Formula	Space group	Theory	Result
tetragonal Ga₄Pt₃MgSr₂	P-4m2, #115	r2SCAN meta-GGA	stiffness coefficient c11 109 GPa; stiffness coefficient c12 68.1 GPa; stiffness coefficient c13 81.4 GPa; stiffness coefficient c33 123 GPa; stiffness coefficient c44 38.6 GPa; stiffness coefficient c66 24.3 GPa
triclinic C₈H₅N₅	P-1, #2	r2SCAN+rVV10	stiffness coefficient c45 2.1 GPa; stiffness coefficient c46 -1.9 GPa; stiffness coefficient c56 -0.5 GPa
hexagonal InPtLu	P-62m, #189	r2SCAN meta-GGA	stiffness coefficient c11 174 GPa; stiffness coefficient c12 103 GPa; stiffness coefficient c13 97.2 GPa; stiffness coefficient c33 131 GPa; stiffness coefficient c44 57.2 GPa
LiZnP3O9	P212121	r2SCAN meta-GGA	stiffness coefficient c44 32.3 GPa; stiffness coefficient c55 49.7 GPa; stiffness coefficient c66 61.0 GPa
MgNiIrGa	F-43m	r2SCAN meta-GGA	stiffness coefficient c11 195 GPa; stiffness coefficient c12 154 GPa; stiffness coefficient c44 102 GPa
monoclinic VTaTe₄	P2/m, #10	r2SCAN+rVV10	stiffness coefficient c44 10.0 GPa; stiffness coefficient c55 9.1 GPa; stiffness coefficient c66 34.0 GPa; stiffness coefficient c15 0.3 GPa; stiffness coefficient c25 -0.3 GPa; stiffness coefficient c35 0.3 GPa
orthorhombic K₂C₃O₃N₃H	Cmcm, #63	r2SCAN meta-GGA	stiffness coefficient c11 83.8 GPa; stiffness coefficient c12 24.7 GPa; stiffness coefficient c13 13.9 GPa; stiffness coefficient c22 137 GPa; stiffness coefficient c23 7.5 GPa; stiffness coefficient c33 39.3 GPa
monoclinic Pd₄ZrHf₂As₄	Pm, #6	r2SCAN meta-GGA	stiffness coefficient c44 55.1 GPa; stiffness coefficient c55 50.0 GPa; stiffness coefficient c66 71.5 GPa; stiffness coefficient c15 0.1 GPa; stiffness coefficient c25 2.8 GPa; stiffness coefficient c35 5.1 GPa
monetite (CaHPO₄)	P1, #1	r2SCAN meta-GGA	stiffness coefficient c44 37.5 GPa; stiffness coefficient c55 28.5 GPa; stiffness coefficient c66 46.8 GPa; stiffness coefficient c14 -0.3 GPa; stiffness coefficient c15 -1.5 GPa; stiffness coefficient c16 -4.4 GPa
orthorhombic AuAgBa₄O₆	Cmcm, #63	r2SCAN meta-GGA	stiffness coefficient c44 40.3 GPa; stiffness coefficient c55 32.4 GPa; stiffness coefficient c66 34.4 GPa
TiFeZn	I4mm	r2SCAN meta-GGA	stiffness coefficient c11 132 GPa; stiffness coefficient c12 127 GPa; stiffness coefficient c13 85.5 GPa; stiffness coefficient c33 179 GPa; stiffness coefficient c44 68.4 GPa; stiffness coefficient c66 70.1 GPa
rhombohedral ScMg₂SbO₆	R3, #146	r2SCAN meta-GGA	stiffness coefficient c15 -6.2 GPa